Calculated properties

Task: estimate the DFT (LDA) result for the (0001) surface of hcp Ge [#194] (7.5 Å thick layer).
Answer: electron work function 4.57 eV
Measurements on Ge (Fd-3m) find a work function of 4.62 eV (mean of literature values).

Task: estimate the DFT-PBEsol result for the point defect S_P in a sheet of AgBiPCl (25% S-doped, at an in-plane biaxial strain of +1%) (remark: doubtful).
Answer: electron work function 3.91 eV